First-principles data

1. InGaZnO$_{4}$ in a low-density amorphous state at 5.24 g/cm³, Zn atom (bonded to 4 O; 3.42 Å from the defect) at an O vacancy (charge +2; the missing O was bonded to 2 Ga and 1 Zn; nearest metals Ga at 2.3 Å, Ga at 2.8 Å, Zn at 3.4 Å and In at 4.0 Å): HSE06 on r²SCAN geometries (remark: such values missed their lab check; a learned potential made the glass) ⁶⁷Zn NQCC (C_Q) 24.7 MHz
2. a-In-Zn-O (cation ratio In:Zn = 1:3), Zn atom (bonded to 4 O; 2.56 Å from the defect) at interstitial H (charge +1; as a hydroxyl; nearest metals Zn at 2.5 Å, Zn at 2.5 Å, Zn at 2.6 Å, Zn at 2.6 Å and Zn at 2.6 Å): LAK on r²SCAN geometries (remark: such values missed their lab check; a learned potential made the glass; includes a lasting rearrangement of the glass; the sign means little, as η is near 1) ⁶⁷Zn NQCC (C_Q) -11.0 MHz
3. amorphous In-Ga-Zn oxide (In:Ga:Zn = 4:2:3), Zn atom (bonded to 4 O at 1.89 to 2.05 Å), defect-free, quenched sample 3: r2SCAN meta-GGA (remark: such values missed their lab check; a learned potential made the glass) ⁶⁷Zn NQCC (C_Q) -19.6 MHz, electric field gradient asymmetry parameter 0.40
4. a-InGaZnO (In:Ga:Zn = 1:1:4), Zn atom (bonded to 5 O; to 4 O without the defect; 2.65 Å from the defect) at interstitial H (charge -1; as a hydroxyl; nearest metals Zn at 2.5 Å, Zn at 2.6 Å, In at 2.7 Å, In at 2.8 Å and Zn at 2.9 Å): r2SCAN meta-GGA (remark: such values missed their lab check; a learned potential made the glass; it may ionize in a larger cell; metals trap two of the electrons, and in HSE06 such forms are almost never as stable as charge +1) ⁶⁷Zn NQCC (C_Q) -22.1 MHz, electric field gradient asymmetry parameter 0.66
5. a-Ga-Zn-O (cation ratio Ga:Zn = 1:5), Zn atom (bonded to 4 O; 3.63 Å from the defect) at an O vacancy (charge +2; the missing O was bonded to 1 Ga and 2 Zn; nearest metals Zn at 2.0 Å, Ga at 2.0 Å, Zn at 2.5 Å, Zn at 3.2 Å and Ga at 3.2 Å): LAK on r²SCAN geometries (remark: such values missed their lab check; a learned potential made the glass) ⁶⁷Zn NQCC (C_Q) -20.0 MHz